Ti (space group P63/mmc), interstitial F, most stable site, F next to 6 Ti / r2SCAN meta-GGA / q<sub>Bader</sub>(F): -0.91 e / V<sub>Bader</sub>(F): 8.7 Å3
a-HfO<sub>2</sub> with OH coverage of 6.7 nm⁻², F atom (bonded to Hf of the surface) of reacted XeF2 (split into Xe (with no bond to the surface) and 2 × F (on Hf)), coverage = 0.84/nm2 / r2SCAN on r2SCAN+rVV10 geometries (remark: one small patch, and a learned potential made the glass; other products may be lower) / initial-state Bader charge of F (no core hole): -0.74 e / Bader atomic charge q(F) in the core-hole final state, hole charge counted: 0.02 e / Bader electrons gained by the adsorbate upon core-hole creation (overestimates the charge transfer): 0.24